{"formula": "ScCrS₃", "sg": "R3̄, #148", "xc": "GGA-PBEsol", "largest local magnetic moment (spin contribution) [μB]": 2.676}
{"formula": "Cr₄AuGaC₂", "sg": "P6̄m2, #187", "xc": "r²SCAN+rVV10", "remark": "doubtful: the cells may be in different spin or electronic states, so their differences needn't come from the stated change", "DOS within ~0.4 eV of E_F [states/eV per atom]": 0.918}
{"formula": "NaAg3ZrS4", "sg": "P-43m", "xc": "GGA-PBEsol", "K_0 [GPa]": 40}
{"formula": "Ta₄CuGa", "sg": "P4/mcc, #124", "case": "neutral interstitial O, 24-atom cell, from the pure elements", "xc": "MACE-MPA-0 (machine-learned potential)", "E_form [eV]": -2.6}